Simulation summary

We ran ωB97X-D3(BJ) on gaseous ZnCl(hmds) (name: (bis(trimethylsilyl)amido)chlorozinc) and found that its Zn–Cl separation is 2.095 Å, its Zn–N separation is 1.813 Å and its chlorine–zinc–nitrogen angle is 180 °.
When the homogeneous gas reaction in which SiF4 and BH3 swap ligands to yield SiHF3 and BH2F is calculated with PW6B95-D3(BJ)//ωB97X-D3(BJ) (remark: not checked against measurements), the ΔH‡(298 K) relative to separated reactants on the singlet surface is 47.0 kJ/mol.
We ran r2SCAN meta-GGA on a defect pair of substitutional N and interstitial C in Si (defect charge -1, C1 point symmetry) and found that its average distance between the defect N and its 3 neighbouring Si atoms in a supercell of 64 lattice sites sampled at a single k-point is 1.772 Å, its average distance between the defect C and its 4 neighbouring Si atoms in a supercell of 64 lattice sites sampled at a single k-point is 1.984 Å and its net μ_spin is 0 Bohr magnetons.
We ran optB88-vdW//rev-vdW-DF2 on the reaction SiF2N(CH3)2* → SiFN(CH3)2* + F* on Si-terminated CoSi2(111) (remark: the same calculation in rev-vdW-DF2 missed its lab check) and found that its transition-state energy relative to the adsorbed reactant is 0.94 eV.